Computed values

The (100) surface of Y4CuIn (P21/m) (10.4 Å film) was studied in PBEsol, where its mean density of states in a window of roughly ±0.2 eV centred on EF equals 1.262 states/eV per atom.

Within HSE06, a film, in (001) orientation, of CaPd₂Sn (about 11 Å thick (on the ordered crystal's own axes), with Cd for the outermost Ca) is found to have a mean density of states in a window of roughly ±0.2 eV centred on EF of 0.386 states/eV per atom.

Within r²SCAN, La₂YSc (R3m, #160) is found to have a mean density of states in a window of roughly ±0.2 eV centred on EF of 1.441 states/eV per atom and a mean carrier speed at the Fermi energy of 2.252 10⁵ m/s.

the Sc₃Pt₂(101̄0) surface (P3̄m1, #164) (3.9 Å film) was studied in SCAN+rVV10, where its mean density of states in a window of roughly ±0.2 eV centred on EF equals 1.194 states/eV per atom.